With DFT (PBEsol), we obtain for wurtzite MgO (No. 186) ((11-20) in-plane biaxial strain of +3%) a mean electron effective mass of 0.33 electron masses.